tetragonal YFeIrSi₂ (space group I-4m2, No. 119), manganese-on-iron substitution (MnFe), on 1 of 5 sublattice sites by DFT (LDA) -> density of states within about 0.4 eV of the Fermi level 0.556 states/eV per atom, spin polarisation near the Fermi level -8.67 %, net spin moment of the cell 2.01 μB, largest spin moment on one atom 2.209 μB
rhombohedral NbAl₈ (space group R3m, No. 160), large pair separation by LAK -> density of states within about 0.4 eV of the Fermi level 0.380 states/eV per atom
tetragonal TiVGe (space group P4/nmm, No. 129) by DFT-PBEsol -> density of states within about 0.4 eV of the Fermi level 0.596 states/eV per atom
Pd8Si2S (space group P-1), neutral Pd-on-Si antisite, 33-atom cell by DFT (r2SCAN) -> density of states within about 0.4 eV of the Fermi level 0.460 states/eV per atom
Ta9VMo6 (space group Cm), close pair by DFT (LDA) -> density of states within about 0.4 eV of the Fermi level 0.921 states/eV per atom
tetragonal CsRbRuCl₄Br₂ (space group I-4m2, No. 119) by DFT (LDA) -> density of states within about 0.4 eV of the Fermi level 0.502 states/eV per atom, spin polarisation near the Fermi level -60.90 %, largest spin moment on one atom 1.348 μB, energy of mixing from Rb2RuCl4Br2 and Cs2RuCl4Br2 in the I4/mmm structure 2.751 meV/atom
monoclinic Ga₃Al₂N₂SbP₂ (space group Cm, No. 8) by M11-L -> density of states within about 0.4 eV of the Fermi level 0.086 states/eV per atom
Ta₂AlC MAX phase (space group P6₃/mmc, No. 194), rhenium-on-aluminum substitution (ReAl), on 1 of 8 sublattice sites by DFT (r2SCAN) -> density of states within about 0.4 eV of the Fermi level 0.362 states/eV per atom
monoclinic Sr₄Ca₃Au₂ (space group C2/m, No. 12) by OFR2 -> density of states within about 0.4 eV of the Fermi level 0.960 states/eV per atom
hexagonal HfIr₆Si₄ (space group P-6m2, No. 187), neutral vacant silicon site (VSi) (6-fold site), 33-atom host supercell by r2SCAN+SOC -> density of states within about 0.4 eV of the Fermi level 0.361 states/eV per atom
tetragonal Hf₂IrAl₈ (space group P4/mmm, No. 123) by DFT (LDA) -> density of states within about 0.4 eV of the Fermi level 0.373 states/eV per atom
cubic Mn₃Si (space group Fm-3m, No. 225) by r2SCAN+rVV10 (remark: doubtful: the cells may be in different spin or electronic states, so their differences needn't come from the stated change) -> density of states within about 0.4 eV of the Fermi level 0.591 states/eV per atom, spin polarisation near the Fermi level -43.21 %, largest spin moment on one atom 1.649 μB; vs experiment: ordered moment = 1.7 μB (DO3, for Mn, B site, neutron diffraction)
tetragonal Sr₂RuZnO₆ (space group I4/m, No. 87), neutral vacant oxygen site (VO) (6-fold site), 40-atom host supercell by DFT-PBEsol -> density of states within about 0.4 eV of the Fermi level 0.325 states/eV per atom, spin polarisation near the Fermi level 71.77 %, net spin moment of the cell 10 μB, largest spin moment on one atom 1.364 μB
rhombohedral Pt₆Al₅In₃Si (space group R3, No. 146) by WC -> density of states within about 0.4 eV of the Fermi level 0.200 states/eV per atom
cubic Ni₄AuIn (space group F-43m, No. 216), zinc-on-gold substitution (ZnAu), on 1 of 4 sublattice sites by r2SCAN-L (remark: not the ground state; doubtful) -> density of states within about 0.4 eV of the Fermi level 1.071 states/eV per atom
rhombohedral BaCa₂Mg₂Sn₂ (space group R-3m, No. 166), lead-on-magnesium substitution (PbMg), on 1 of 8 sublattice sites by DFT-PBEsol -> density of states within about 0.4 eV of the Fermi level 0.321 states/eV per atom